DFT results

SrZn2Sb2 (space group P-3m1), (11-20) surface, 6.7 Å film | AM05 (remark: doubtful: it includes the strain energy of another functional's geometry) | surface energy σ 0.5 J m⁻²
PbCdSTe (space group R3m), (11-20) face, 4.3 Å film | GGA-PBEsol | conduction band minimum below the vacuum level 3.2 eV
MoFeCuMg (space group P4mm), (110) face, 7.5 Å film | RPBE | net spin moment 0.6 μB per atom
CdH2O2 (space group P-3m1), sheet, 1 layer | optB88-vdW | conduction band minimum below the vacuum level 2.2 eV